First-principles data

MoAl4 (001) (Cm, #8), outermost layer Mo, subsurface 2 Al by DFT-r2SCAN => vacuum work function 3.69 eV
KTP-type RbTiO(PO4), F_O, 4a position (0.22, 0.55, 0.68), optimal growth conditions for forming this defect by r²SCAN with HSE06 band edges => formation energy for E_F in the middle of the band gap -1.46 eV
ordered Sn0.75Ge0.25O2 (Immm, #71), N_O, site multiplicity 4, Wyckoff letter h, frac. coords 0 0.2 0.5 by DFT-HSE06 => photoluminescence linewidth at 300 K for recombination of a valence-band hole with the defect in charge state -1 0.67 eV
La2NiPd3Ga2 (10-10) (P3m1, #156), outermost layer 2 Ga, subsurface LaNiPd by DFT-r2SCAN => vacuum work function 4.13 eV
Fe-langasite Sr3Fe3NbSi2O14 by r²SCAN+U => ΔE_f -2.79 eV/atom
SrPdIn (001) (Pnma, #62), outermost layer Sr, subsurface Pd by DFT-r2SCAN => mean in-plane tensile surface stress 0.8 N/m
Ba2CaPd3O6 (001) (Fmmm, #69), outermost layer a half-occupied layer of Ba, subsurface 2 O, from the bulk band edges by DFT-r2SCAN => E_vac − E_VBM 2.33 eV
CaF2 (Fm-3m, #225), V_Ca-F_i associate by DFT-HSE06 (remark: the host may rearrange around v_Ca(0)) => E_b ((V_Ca-F_i)⁰ formed from V_Ca⁰ + F_i⁰, energy cost of separating the pair) 1.06 eV
ordered MoSe0.5S1.5 (P3m1, #156), Gd_Mo, Wyckoff position 1a (0, 0, 0) by DFT-HSE06 (remark: further charges may be stable; 4f levels left out) => trap level E_t − E_v (−1/0) 0.09 eV, trap depth E_c − E_t (−1/0) 1.08 eV
rhombohedral LiTaO3 (R3c, #161), interstitial Ar (Ar_i) diffusion, q=0 by DFT-HSE06 => migration energy (E_m) for three-dimensional transport 2.49 eV
Mo(Se1−xOx)2 (x = 0.0715) (R3m, #160), disordered solid solution by DFT-HSE06 => calculated band gap with SOC 1.45 eV, calculated smallest valence-to-conduction band separation at the same k-point 1.94 eV, calculated band gap bowing parameter 0.29 eV
Sr2NbN3 (C2/c), interstitial N, in the growth that favours it most by r²SCAN with HSE06 band edges (remark: further charges may be stable) => formation energy E_f of the defect with charge +3 for a Fermi level at the top of the valence band -0.01 eV, formation energy E_f of the defect with charge +2 for a Fermi level at the top of the valence band 0.34 eV, formation energy E_f of the defect with charge +1 for a Fermi level at the top of the valence band 0.67 eV, formation energy E_f of the defect with charge 0 for a Fermi level at the top of the valence band 1.77 eV, formation energy E_f of the defect with charge -1 for a Fermi level at the top of the valence band 4.02 eV, formation energy E_f of the defect with charge -2 for a Fermi level at the top of the valence band 7.72 eV
monoclinic GeP, Se_P, 4i site, fractional coordinates 0.04, 0, 0.33, growth regime where this defect forms most readily by r²SCAN+rVV10 with HSE06 band edges => formation energy for E_F in the middle of the band gap 0.82 eV
AsS2 (P21, #4), electron self-trapping by r²SCAN+rVV10 (remark: no self-trapped carrier was found) => polaron binding energy 0.00 eV
wurtz-stannite Cu2FeSiS4 (010), outermost layer Cu2S2, subsurface SiS, from the bulk band edges by DFT-r2SCAN => E_vac − E_VBM 5.19 eV
monoclinic SiP2O7 (110), outermost layer O, subsurface a half-occupied layer of O, O, PO, PO, a half-occupied layer of O and O by DFT-r2SCAN => E − E_VBM of occupied surface states 1.97 eV, bulk CBM minus lowest unoccupied surface-state energy 0.18 eV, mean in-plane tensile surface stress 2.3 N/m